Computed values

r2SCAN+rVV10 run on bare Si0.5Ge0.5(100), with buckled dimers (p(2×2)), O atom (bonded to 2 Si of the surface) of adsorbed atomic O, coverage 0.82 per nm² (remark: one random arrangement of the alloy; a bond of the surface opens) finished: minimum adsorbate–substrate bond length d(O–Si) = 1.62 angstrom, largest O(adsorbate)–Si(surface) bond distance = 1.68 angstrom, height above the topmost non-hydrogen atom of the adsorbate-free surface = -0.6 angstrom